{"compound": "cubic HfFeCoGa", "space_group": "F-43m, #216", "method": "RPA@r2SCAN", "formation energy per atom [eV/atom]": -0.39}
{"compound": "tetragonal CdZn3O4", "space_group": "P-4m2, #115", "method": "BLYP", "formation energy per atom [eV/atom]": -1.62}
{"compound": "orthorhombic HfIn5", "space_group": "Cmmm, #65", "method": "GGA-PBEsol", "formation energy per atom [eV/atom]": -0.01}
{"compound": "triclinic Cu2Al2S2TeSe", "space_group": "P1, #1", "method": "LAK", "remark": "doubtful: it includes the strain energy of another functional's geometry", "formation energy per atom [eV/atom]": -0.77}